Simulation summary

* hexagonal niobium nitride (NbN) (P-6m2, hexagonal), Ag solute, Δμi ≤ 0 and vacancy E_f ≥ 0 as the only bounds on the rich limits, no limits from other compounds: PBEsol on r2SCAN geometries (remark: the same calculation in r2SCAN missed its lab check; this route is in doubt) equilibrium activation energy of diffusion by N vacancies, from its most stable site (Nb-rich) 7.87 eV, equilibrium activation energy of diffusion by N vacancies, from its most stable site (N-rich) 15.86 eV
* hexagonal vanadium nitride (VN) (P-6m2, hexagonal), Rh solute, Δμi ≤ 0 and vacancy E_f ≥ 0 as the only bounds on the rich limits, no limits from other compounds: PBEsol on r2SCAN geometries (remark: the same calculation in r2SCAN missed its lab check; may not be converged with the cell's size; this route is in doubt) equilibrium activation energy of diffusion by N vacancies, from its most stable site (V-rich) 5.83 eV, equilibrium activation energy of diffusion by N vacancies, from its most stable site (N-rich) 14.11 eV